Simulation summary

[scalar-relativistic MP2] an isolated pair of neutral Ru and Pb atoms, lowest electronic state found, relative to the separate atoms (remark: not checked against measurements; lacks spin-orbit coupling, which matters here; less sure, as one determinant describes the pair poorly): interaction energy ΔE_int at 1.5 Å = 32.75 eV
[scalar-relativistic PBE0] an isolated pair of neutral Zr and Re atoms, lowest electronic state found, relative to the separate atoms (remark: not checked against measurements; lacks spin-orbit coupling, which matters here): interaction energy ΔE_int at 1.1 Å = 131.1 eV, interaction energy ΔE_int at 1.2 Å = 77.97 eV, interaction energy ΔE_int at 1.3 Å = 45.14 eV, interaction energy ΔE_int at 1.4 Å = 24.77 eV, interaction energy ΔE_int at 1.5 Å = 12.30 eV, interaction energy ΔE_int at 1.6 Å = 4.908 eV
[scalar-relativistic MP2] an isolated pair of neutral Sr and Nb atoms, lowest electronic state found, relative to the separate atoms (remark: not checked against measurements): interaction energy ΔE_int at 1.5 Å = 24.20 eV, interaction energy ΔE_int at 1.6 Å = 15.55 eV, interaction energy ΔE_int at 1.8 Å = 6.200 eV, interaction energy ΔE_int at 2 Å = 2.501 eV
[scalar-relativistic ωB97M-V] free pair of neutral oxygen and indium atoms, lowest electronic state found, relative to the separated-atom limit (remark: not checked against measurements): interaction energy ΔE_int at 0.2 Å = 7381.7 eV, interaction energy ΔE_int at 0.25 Å = 4563.6 eV, interaction energy ΔE_int at 0.3 Å = 2984.9 eV, interaction energy ΔE_int at 0.35 Å = 2060.0 eV, interaction energy ΔE_int at 0.4 Å = 1482.5 eV, interaction energy ΔE_int at 0.45 Å = 1087.4 eV
[scalar-relativistic r²SCAN] free pair of neutral krypton and bismuth atoms, lowest electronic state found, relative to the separated-atom limit (remark: not checked against measurements; lacks spin-orbit coupling, which matters here): interaction energy ΔE_int at 3 Å = 0.533 eV, interaction energy ΔE_int at 3.25 Å = 0.238 eV, interaction energy ΔE_int at 3.5 Å = 0.097 eV, interaction energy ΔE_int at 3.75 Å = 0.032 eV
[scalar-relativistic r²SCAN] an isolated pair of neutral Al and Cs atoms, lowest electronic state found, relative to the separate atoms (remark: not checked against measurements): interaction energy ΔE_int at 0.25 Å = 7567.2 eV, interaction energy ΔE_int at 0.3 Å = 5045.4 eV, interaction energy ΔE_int at 0.35 Å = 3478.4 eV, interaction energy ΔE_int at 0.4 Å = 2449.5 eV, interaction energy ΔE_int at 0.45 Å = 1776.5 eV, interaction energy ΔE_int at 0.5 Å = 1326.0 eV
[scalar-relativistic CCSD(T)] free pair of neutral boron and silicon atoms, lowest electronic state found, relative to the separated-atom limit (remark: not checked against measurements): interaction energy ΔE_int at 1.3 Å = 4.528 eV, interaction energy ΔE_int at 1.5 Å = -0.441 eV, interaction energy ΔE_int at 1.6 Å = -1.852 eV
[scalar-relativistic PBE0] free pair of neutral gallium and mercury atoms, lowest electronic state found, relative to the separated-atom limit (remark: not checked against measurements): interaction energy ΔE_int at 0.35 Å = 8590.1 eV, interaction energy ΔE_int at 0.4 Å = 5891.4 eV, interaction energy ΔE_int at 0.45 Å = 4165.5 eV, interaction energy ΔE_int at 0.5 Å = 2987.4 eV, interaction energy ΔE_int at 0.6 Å = 1570.4 eV, interaction energy ΔE_int at 0.7 Å = 879.9 eV
[scalar-relativistic ωB97M-V] free pair of neutral gallium and lutetium atoms, lowest electronic state found, relative to the separated-atom limit (remark: not checked against measurements): interaction energy ΔE_int at 1.4 Å = 29.60 eV, interaction energy ΔE_int at 1.5 Å = 19.93 eV, interaction energy ΔE_int at 1.6 Å = 13.48 eV, interaction energy ΔE_int at 1.8 Å = 6.040 eV, interaction energy ΔE_int at 2 Å = 2.062 eV, interaction energy ΔE_int at 2.2 Å = 0.015 eV
[scalar-relativistic r²SCAN] free pair of neutral palladium and barium atoms, lowest electronic state found, relative to the separated-atom limit (remark: not checked against measurements): interaction energy ΔE_int at 0.8 Å = 695.6 eV, interaction energy ΔE_int at 0.9 Å = 437.4 eV, interaction energy ΔE_int at 1 Å = 271.1 eV, interaction energy ΔE_int at 1.1 Å = 167.7 eV, interaction energy ΔE_int at 1.2 Å = 104.0 eV, interaction energy ΔE_int at 1.3 Å = 64.61 eV
[scalar-relativistic CCSD(T)] free pair of neutral silicon and molybdenum atoms, lowest electronic state found, relative to the separated-atom limit (remark: not checked against measurements): interaction energy ΔE_int at 0.6 Å = 637.8 eV, interaction energy ΔE_int at 0.7 Å = 391.8 eV, interaction energy ΔE_int at 0.8 Å = 252.0 eV, interaction energy ΔE_int at 0.9 Å = 163.4 eV, interaction energy ΔE_int at 1 Å = 104.8 eV, interaction energy ΔE_int at 1.1 Å = 66.99 eV
[scalar-relativistic Hartree-Fock] free pair of neutral chlorine and rubidium atoms, lowest electronic state found, relative to the separated-atom limit (remark: not checked against measurements): interaction energy ΔE_int at 0.5 Å = 1228.5 eV, interaction energy ΔE_int at 0.6 Å = 700.3 eV, interaction energy ΔE_int at 0.7 Å = 439.1 eV, interaction energy ΔE_int at 0.8 Å = 291.3 eV, interaction energy ΔE_int at 0.9 Å = 197.6 eV, interaction energy ΔE_int at 1 Å = 134.0 eV
[scalar-relativistic PBE0] free pair of neutral cobalt and platinum atoms, lowest electronic state found, relative to the separated-atom limit (remark: not checked against measurements; lacks spin-orbit coupling, which matters here): interaction energy ΔE_int at 1 Å = 147.8 eV, interaction energy ΔE_int at 1.1 Å = 90.05 eV, interaction energy ΔE_int at 1.2 Å = 55.04 eV, interaction energy ΔE_int at 1.3 Å = 33.32 eV, interaction energy ΔE_int at 1.4 Å = 19.76 eV, interaction energy ΔE_int at 1.5 Å = 11.21 eV
[scalar-relativistic CCSD(T)] an isolated pair of neutral O atoms, lowest electronic state found, relative to the separate atoms (remark: not checked against measurements): interaction energy ΔE_int at 0.6 Å = 80.08 eV, interaction energy ΔE_int at 0.8 Å = 14.60 eV, interaction energy ΔE_int at 0.9 Å = 3.191 eV, interaction energy ΔE_int at 1 Å = -2.212 eV, interaction energy ΔE_int at 1.1 Å = -4.435 eV
[scalar-relativistic MP2] free pair of neutral magnesium and tantalum atoms, lowest electronic state found, relative to the separated-atom limit (remark: not checked against measurements; lacks spin-orbit coupling, which matters here; less sure, as one determinant describes the pair poorly): interaction energy ΔE_int at 2.2 Å = 1.347 eV
[scalar-relativistic CCSD(T)] free pair of neutral aluminum and argon atoms, lowest electronic state found, relative to the separated-atom limit (remark: not checked against measurements): interaction energy ΔE_int at 1 Å = 75.43 eV, interaction energy ΔE_int at 1.1 Å = 52.24 eV, interaction energy ΔE_int at 1.2 Å = 35.53 eV, interaction energy ΔE_int at 1.3 Å = 24.00 eV, interaction energy ΔE_int at 1.4 Å = 16.25 eV, interaction energy ΔE_int at 1.5 Å = 11.09 eV